| Formula | System | Method | N↑ − N↓ in the atom's Voronoi cell [electrons] |
|---|---|---|---|
| m-HfO2 | pair made of a Sn dopant on a Hf site and a Sn dopant on a Hf site (SnHf–SnHf), charge +1, spin 1/2, about C1 symmetry, nucleus: Hf with 7 O at 2.04 to 2.24 Å, 2.24 Å from the atom with the most spin | PBEsol on HSE06 geometries | -0.008 |
| 4H-CSi | pair made of F in an interstitial position and a Cl dopant on a C site (F_{i}–Cl_{C}), 4H polytype, charge +1, spin 1/2, on the hexagonal site of C, about C1 symmetry, nucleus: C with 4 Si at 1.84 to 1.91 Å, 1.84 Å from the atom with the most spin | r2SCAN on HSE06 geometries | 0.023 |